Ni-Fe compound Ni3Fe [R-3m], pressurized to 6 GPa by r²SCAN => near-Fermi-level density of states (DOS, window half-width ≈ 0.2 eV) 0.895 states/eV per atom, average Fermi velocity 3.543 10⁵ m/s, electron spin polarization in an energy window around E_F -69.56 %, maximum local spin moment 2.748 μ_B [experiment: Ni3Fe (Cu3Au type, Pm-3m) at ambient pressure: ordered moment 2.97 μB (for Fe, ordered, neutron diffraction)]